Simulation summary

formula, space group, functional, ⟨d⟩ from the S site to its 3 NNs [Å]
molybdenum disulfide, #11, r²SCAN+D3(BJ), 2.430
WMoS4, #9, rev-vdW-DF2, 2.413
MoV3S8, C2/m, r2SCAN meta-GGA, 2.348